Computed values

GaLiS3SiTe (space group P1, No. 1)
functional: HSE
calculated minimum direct band gap: 3.61 eV
calculated Eg (with SOC): 3.38 eV